Calculated properties

When Tl4SiSe4 [C2/c] is calculated with r²SCAN+rVV10, the atomic volume is 29 Å^3/atom.

We ran r²SCAN+rVV10 on Na3Ce3ThS8 [No. 166] and found that its atomic volume is 26 Å^3/atom.